r²SCAN+SOC predicts that Sc2Cu3Zn (space group P-3m1) (on the lattice of Sc2Ir3Zn) has a density of states N(E) averaged over approximately E$_F$ ± 0.2 eV of 0.580 states/eV per atom.
r2SCAN gives CaY2Cu (space group P4/mmm) a density of states N(E) averaged over approximately E$_F$ ± 0.2 eV of 0.916 states/eV per atom, an average v$_F$ of 2.886 10⁵ m/s, an intraband plasma frequency ω$_p$ (isotropic average) of 2.869 eV, a ħω_p,ab of 2.734 eV, a free-carrier plasma energy in the c direction of 3.122 eV and an orientation-averaged ρλ product of 21.62 10⁻¹⁶ Ω m².
LAK gives TaRu (space group P4/nmm) (on the lattice of VRu) a density of states N(E) averaged over approximately E$_F$ ± 0.2 eV of 0.551 states/eV per atom and an average v$_F$ of 5.062 10⁵ m/s.
LDA gives β-Sn (+1% biaxial strain in the (110) plane) a density of states N(E) averaged over approximately E$_F$ ± 0.2 eV of 0.499 states/eV per atom, an average v$_F$ of 12.16 10⁵ m/s, an intraband plasma frequency ω$_p$ (isotropic average) of 9.086 eV, an orientation-averaged ρλ product of 8.441 10⁻¹⁶ Ω m², an E$_{strain}$ of 1.804 meV per atom and a half-trace of the in-plane stress tensor (compression negative) of 1.070 GPa.